Ba2TiSnO6 (barium titanium tin oxide) (space group Fm-3m); rigid-ion Morse (force field); G_VRH: 88.36 GPa; E_Hill: 223.6 GPa; elastic stiffness coefficient c11: 240.0 GPa; elastic stiffness coefficient c12: 117.8 GPa; elastic stiffness coefficient c44: 113.2 GPa; ν (Hill average): 0.265
CdSnSeTe (space group R3m); MACE-MPA-0 (machine-learned potential); G_VRH: 14.28 GPa; E_Hill: 38.18 GPa; elastic stiffness coefficient c11: 62.08 GPa; elastic stiffness coefficient c12: 32.15 GPa; elastic stiffness coefficient c13: 27.91 GPa; elastic stiffness coefficient c33: 53.48 GPa
TaCrN2 (tantalum chromium nitride) (space group P-3m1); SevenNet-l3i5 (machine-learned potential); G_VRH: 133.6 GPa; E_Hill: 339.5 GPa; elastic stiffness coefficient c11: 427.9 GPa; elastic stiffness coefficient c12: 170.6 GPa; elastic stiffness coefficient c13: 141.3 GPa; elastic stiffness coefficient c33: 456.9 GPa
Te2MoO9 (space group Cmmm); PET-OMat-S (machine-learned potential); G_VRH: 101.1 GPa; E_Hill: 243.8 GPa; ν (Hill average): 0.206; longitudinal wave velocity of the polycrystalline aggregate: 7.726 km s⁻¹; isotropic aggregate V_S: 4.702 km s⁻¹; θ_D^el: 627.3 K
Sr-Tl compound SrTl (space group Pm-3m); SevenNet-l3i5 (machine-learned potential); G_VRH: 8.48 GPa; E_Hill: 22.92 GPa; elastic stiffness coefficient c11: 33.11 GPa; elastic stiffness coefficient c12: 22.10 GPa; elastic stiffness coefficient c44: 11.32 GPa; ν (Hill average): 0.352
PbSi5N8 (space group R-3m); PET-OMat-S (machine-learned potential); G_VRH: 182.9 GPa; E_Hill: 431.4 GPa; elastic stiffness coefficient c11: 532.8 GPa; elastic stiffness coefficient c12: 104.6 GPa; elastic stiffness coefficient c13: 87.14 GPa; elastic stiffness coefficient c33: 412.1 GPa
In4PAsSb2 (space group Cm); PET-OMAD-S (machine-learned potential); G_VRH: 21.73 GPa; E_Hill: 56.71 GPa; ν (Hill average): 0.305; calculated Vickers hardness (empirical relation): 3.281 GPa; longitudinal wave velocity of the polycrystalline aggregate: 3.746 km s⁻¹; isotropic aggregate V_S: 1.985 km s⁻¹
Mg3ZnO4 (magnesium zinc oxide) (space group P4/mmm); DFT (PBEsol); G_VRH: 110.5 GPa; E_Hill: 271.6 GPa; elastic stiffness coefficient c11: 325.3 GPa; elastic stiffness coefficient c12: 67.43 GPa; elastic stiffness coefficient c13: 108.0 GPa
half-Heusler TiCoAs; PET-OMat-S (machine-learned potential); G_VRH: 80.55 GPa; E_Hill: 206.1 GPa; elastic stiffness coefficient c11: 254.8 GPa; elastic stiffness coefficient c12: 105.9 GPa; elastic stiffness coefficient c44: 84.88 GPa
PbGe3 (space group Cmcm); PET-OMat-S (machine-learned potential); G_VRH: 24.35 GPa; E_Hill: 61.91 GPa; ν (Hill average): 0.271; longitudinal wave velocity of the polycrystalline aggregate: 3.541 km s⁻¹; isotropic aggregate V_S: 1.984 km s⁻¹; θ_D^el: 215.1 K
ilmenite-type zinc metagermanate (space group R-3); DFT (r2SCAN); G_VRH: 62.50 GPa; E_Hill: 169.4 GPa; elastic stiffness coefficient c11: 381.4 GPa; elastic stiffness coefficient c12: 169.0 GPa; elastic stiffness coefficient c13: 103.6 GPa
Zn3HgSTe3 (space group Pmm2); Stillinger-Weber (force field); G_VRH: 21.19 GPa; E_Hill: 56.69 GPa
Ag-In-Sn compound Ag6InSn (space group P4/mmm); PET-OMat-S (machine-learned potential); G_VRH: 12.61 GPa; E_Hill: 35.82 GPa; elastic stiffness coefficient c11: 99.79 GPa; elastic stiffness coefficient c12: 53.85 GPa; elastic stiffness coefficient c13: 71.34 GPa; elastic stiffness coefficient c33: 81.66 GPa
Cd4SeTe3 (space group Pmm2); r2SCAN+D3(BJ); G_VRH: 14.04 GPa; E_Hill: 38.18 GPa; ν (Hill average): 0.360; longitudinal wave velocity of the polycrystalline aggregate: 3.344 km s⁻¹; isotropic aggregate V_S: 1.564 km s⁻¹
ZnGeSe2 (space group R-3m); PET-MAD-S 1.6 (machine-learned potential); G_VRH: 33.26 GPa; E_Hill: 86.19 GPa; elastic stiffness coefficient c11: 117.1 GPa; elastic stiffness coefficient c12: 51.05 GPa; elastic stiffness coefficient c13: 45.27 GPa; elastic stiffness coefficient c33: 115.3 GPa
Li2BiNbO6 (lithium bismuth niobium oxide) (space group R-3); DFT (PBEsol); G_VRH: 77.52 GPa; E_Hill: 193.4 GPa; elastic stiffness coefficient c11: 228.2 GPa; elastic stiffness coefficient c12: 56.12 GPa; elastic stiffness coefficient c13: 93.00 GPa